DFT results

According to r²SCAN, Co2AlInO8 (space group P-1) has a volume of 10 Å³/atom. At the HSE level, lanthanum zirconate (La2Zr2O7) (space group Fd-3m) ((001)-plane biaxial strain: +2%, cell clamped out of plane) (remark: doubtful) shows a hole mass (harmonic mean over directions) of 0.809 m_e. At the PBEsol+DMFT level, Hf4Nb4Mo (space group I4/mmm) shows a largest lasting moment of a d shell in the paramagnet of 0.161 μB, a largest instantaneous moment of a d shell of 1.753 μB and a mass enhancement of the quasiparticles of 1.076. At the GGA-PBEsol level, triiron silicide (Fe3Si) (space group Fm-3m) shows a magnetic moment of 1.2 μB/atom. Experiment gives Fe3Si (Fm-3m) a saturation moment per atom of 1.2 μB (DO3, extrapolated to 0 K). According to vdW-DF-cx, Ti3C2Si (space group P63/mmc) (+0.75% shear deformation between [11-20] and [0001]) has a density of states within about 0.4 eV of the Fermi level of 0.312 states/eV per atom. According to r²SCAN, HfTiNbGa (space group P4mm) (at the lattice parameters of HfTiNbSn) has an elastic Debye temperature of 255.1 K. According to r²SCAN, PbCd2SeTe2 (space group P3m1) has a volume of 36 Å³/atom. At the PET-OMAD-S (machine-learned potential) level, Na2LiWO3Cl3 (space group R3) shows an elastic constant C11 of 30.50 GPa, an elastic constant C12 of 31.74 GPa, an elastic constant C13 of 21.61 GPa, an elastic constant C33 of 55.26 GPa and an elastic constant C44 of 0.84 GPa. At the GGA-PBEsol level, half-Heusler TiPtGe (space group F-43m) shows a volume of 17 Å³/atom. According to r²SCAN, Ca2PtAu (space group Amm2) has a longest distance from Ca to its first shell of neighbours of 3.093 Å. According to r²SCAN, pyrite-type GeN2 (space group Pa-3) (-2% uniaxial strain along [111]) has a theoretical band gap of 3.1 eV. According to r2SCAN+D3(BJ), NbW3Se7Te (space group P3m1) has a density of states within about 0.4 eV of the Fermi level of 0.254 states/eV per atom. According to r²SCAN, YSc2In2N5 (space group R3m) has a volume of 13 Å³/atom. At the EAM (force field) level, FePd2Ni5 (space group I4/mmm) (external pressure of 1.5 GPa) shows a volume of 12 Å³/atom. At the GGA-PBEsol level, Be3Zn3Se4Te2 (space group P3m1) shows a theoretical band gap of 0.9 eV. According to GW (G0W0@HSE06), CsAlS2 (space group C2/c) has a theoretical smallest direct gap of 5.671 eV. At the GGA-PBEsol level, WCo3Ni4 (space group I4/mmm) shows a formation energy of 0.0 eV/atom. At the r²SCAN level, magnesium tantalate (MgTa2O6) (space group Cmmm) (remark: doubtful) shows a hole mass (harmonic mean over directions) of 2.974 m_e. According to GGA-PBEsol, SiGeC2 (space group P3m1) has an electron effective mass of 0.38 m_e. According to vdW-DF-C09, Sn2CdO3 (space group P21/m) has a theoretical band gap of 0.0 eV. According to r²SCAN, Nb3Mo13 (space group Amm2) (external pressure of 20 GPa) has a lattice constant a of 8.775 Å, a lattice constant b of 6.218 Å, a lattice constant c of 8.771 Å, a density of 10.59 g/cm³, a mean distance to the nearest neighbour of 2.676 Å and a shortest distance from Mo to its first shell of neighbours of 2.669 Å. At the GGA-PBEsol level, FeHf2Si2 (space group P4/mbm) shows a density of states within about 0.2 eV of the Fermi level of 0.582 states/eV per atom. At the HSE level, Cd3Hg2S5 (space group Imm2) (+0.75% biaxial strain in the (001) plane) shows a longest distance from S to its first shell of neighbours of 2.569 Å and a strain normal to the (001) plane of -1.101 %. At the HSE06+D3(BJ) level, SnAu2Br8 (space group P-1) shows a theoretical band gap of 0.5 eV.